DFT results

* single H atom trapped in an O vacancy in low-density amorphous InGaZnO4 (4.75 g cm⁻³), average over sites: DD-PBE0 + transition-state theory with r²SCAN prefactors (remark: a learned potential made the glass; not checked against measurements) log10 of the rate in Hz at 100 °C for the lowest-barrier hop that takes H off a metal and into a hydroxyl, charge +1 -3.5, log10 of the rate in Hz at 250 °C for the lowest-barrier hop that takes H off a metal and into a hydroxyl, charge +1 1.3, log10 of the rate in Hz at 400 °C for the lowest-barrier hop that takes H off a metal and into a hydroxyl, charge +1 4.0
* alpha-quartz SiO2 [P3_221, #154], P(Si) center, total magnetization (μB): 0 for q = +1, 1 for q = 0: HISS (remark: one charge is never the lowest (negative U); such values missed their lab check) vertical photoionization energy for electron emission from charge state 0 5.71 eV, vertical emission energy for radiative hole capture at charge state 0 3.26 eV